Simulation summary

La2NiCu (P21/m, #11) / SevenNet-0 (machine-learned potential) (remark: doubtful: it relaxed to a cell whose proportions differ from the given one's by over 8%) / enthalpy of formation -0.26 eV/atom
HfSi6C3Ge4 (R3m) / PET-MAD-S 1.6 (machine-learned potential) / enthalpy of formation 0.19 eV/atom
PtGa2SnO6 (R3) / DFT-PBEsol / enthalpy of formation -1.25 eV/atom
LiZrIrSi (F-43m) / RPA@r2SCAN (remark: doubtful: it includes the strain energy of another functional's geometry) / enthalpy of formation -0.81 eV/atom